First-principles data

Task: estimate the HSE06 result for an O vacancy with added S near the interface of amorphous HfO2 on amorphous In2O3 (6.5 Å into the amorphous In2O3 from interface 1) (remark: one site in one model; one charge is only metastable; the glass itself may hold the carrier; this method missed its lab check).
Answer: (+2/+1) charge transition level above the VBM of amorphous In₂O₃ 2.10 eV